Calculated properties

Q: What does r2SCAN ΔSCF give for the O atom (of those within 4 Å) whose 1s level changes most at an O vacancy (charge 0) in Ga-Zn-O in the amorphous phase (Ga:Zn at. ratio 2:1) (remark: not checked against measurements; a learned potential made the glass; some sites include a lasting rearrangement of the glass)?
A: The ΔEB(O 1s) relative to the O average in the defect-free film (mean of 32 sites) is -0.15 eV, the Eb(O 1s, lowest of 32 sites) − Eb(O 1s, defect-free film mean) is -1.33 eV, the O 1s chemical shift with respect to the average O 1s binding energy in the defect-free film, highest of 32 sites is 0.84 eV, the O 1s ΔBE spread (1σ over 32 sites) is 0.53 eV, the relative O 1s binding energy (O mean in the defect-free film set to zero), mean across the 11 sites with 2 Ga + 1 Zn coordination is -0.29 eV and the O 1s ⟨ΔEb⟩ over the 13 sites with bonds to 3 Ga (zero at the mean O binding energy of the film without defects) is 0.05 eV.

Q: What does HSE06 ΔSCF on r2SCAN geometries give for an O atom (of a hydroxyl; neighbours Ga at 1.94 Å (which has 4 O), Zn at 2.04 Å (4 O), Zn at 2.18 Å (2 O); H at 1.005 Å; 1.01 Å from the defect) at interstitial H (charge -1; as a hydroxyl; nearest metals Ga at 2.5 Å, Zn at 2.6 Å, Zn at 2.7 Å, Zn at 2.8 Å and Ga at 2.8 Å) in Ga-Zn-O in the amorphous phase (Ga:Zn at. ratio 1:2) (remark: a learned potential made the glass; metals trap two of the electrons, and in HSE06 such forms are almost never as stable as charge +1; without the cell's charged background, about 0.2 eV higher per unit of positive charge)?
A: The O 1s core-level shift (CLS) from the mean O binding energy in the pristine film is 1.51 eV.

Q: What does r2SCAN ΔSCF on HSE06 geometries give for an O atom (bonded to 1 O at 1.45 Å, 1 Si at 1.75 Å and 1 Hf at 2.33 Å; bonded to the added O; 1.7 Å into the amorphous SiO2 from the interface) at interstitial O (charge 0; 2.2 Å into the amorphous SiO2 from the interface) in a stack of amorphous HfO₂ film on amorphous SiO₂ (remark: atoms' shifts narrowly missed their lab check; one small model of the interface; a final state kept from drawing electrons into an empty level; includes this model's interface dipole)?
A: The O 1s chemical shift from the average binding energy in the bulk-like region of the amorphous HfO₂ in the absence of the defect is 3.68 eV.

Q: What does r2SCAN ΔSCF give for an interstitial copper atom adjacent to indium at the hafnium position in monoclinic HfO₂ (#14) (charge 0, atom: O with 1 Cu at 2.05 Å, 3 Hf at 2.18 to 2.28 Å and 1 In at 2.31 Å, 2.1 Å from the defect) (remark: such values missed their lab check)?
A: The O 1s XPS chemical shift vs. the equivalent site in the defect-free crystal is 0.08 eV, the ΔEB(O 1s) relative to the perfect-crystal O site average is 0.32 eV, the O 1s BE shift due to initial-state effects, relative to the same lattice site in the pristine bulk is 0.32 eV and the screening contribution to the O 1s binding-energy shift with respect to the corresponding site in the pristine crystal is -0.24 eV.

Task: estimate the HSE06 ΔSCF result for an added O atom (bonded to 2 Si at 1.61 to 1.62 Å with an angle of 152°; 1.4 Å into the amorphous SiO2 from the Si/SiO2 interface at the channel's upper face) at interstitial O (charge 0; 1.4 Å into the amorphous SiO2 from the Si/SiO2 interface at the channel's upper face) in a stack of HfO₂ on Si(001) with an interfacial SiO₂ layer (remark: atoms' shifts narrowly missed their lab check; one small model of the interface; atoms move off their sites).
Answer: O 1s core-electron binding energy (CEBE) minus its mean inside the amorphous SiO₂ on the channel's top face without the defect -0.26 eV

Task: estimate the PBEsol ΔSCF on r2SCAN+rVV10 geometries result for an O atom (bonded to C, and to Al of the surface; accepting an H bond from O) of intact adsorbed acetylacetone (enol) on bare α-Al2O3(1-102) (coverage 0.82 per nm²) (remark: not checked against measurements; at best metastable, as a reacted form is lower).
Answer: O 1s core-electron binding energy (CEBE) shift referenced to O attached to C in an isolated Hacac molecule 0.95 eV

Task: estimate the HSE06 ΔSCF result for an O atom (bonded to 1 H at 1.00 Å, 1 Ga at 2.02 Å and 2 In at 2.18 to 2.44 Å; bonded to the added H; 3.0 Å into the amorphous In3GaZn2O8 from the interface) at an O vacancy with added 2 H (charge +4; 2.1 Å into the amorphous In3GaZn2O8 from the interface) in a stack of amorphous HfO₂ film on amorphous In₃GaZn₂O₈ (remark: atoms' shifts narrowly missed their lab check; one small model of the interface; includes a wider rearrangement of the stack; the passivant doesn't stay bonded at the defect).
Answer: O 1s core-level shift relative to the same atom in the defect-free structure 2.72 eV

Task: estimate the PBEsol ΔSCF on HSE06 geometries result for an O atom (bonded to 2 Si at 1.62 Å with an angle of 116°; 3.7 Å from the defect's centre; 1.7 Å into the amorphous SiO2 from the interface) at an O vacancy (charge +2; 0.6 Å into the amorphous SiO2 from the interface) in a stack of orthorhombic Hf₀.₅Zr₀.₅O₂(100) film on an amorphous SiO₂ substrate (remark: atoms' shifts narrowly missed their lab check; one small model of the interface; the alloy is an ordered stand-in; includes a wider rearrangement of the stack; atoms move off their sites).
Answer: O 1s core-level shift relative to the same atom in the defect-free structure 2.23 eV, initial-state part of the defect-induced O 1s BE shift (same atom, with vs. without the defect) 1.73 eV and final-state term of ΔEB(O 1s) relative to the same atom in the defect-free model 0.50 eV